Simulation summary

With DFT-r2SCAN, we obtain for LiHgAsO4 (I-4) a ΔHf of -1.34 eV per atom.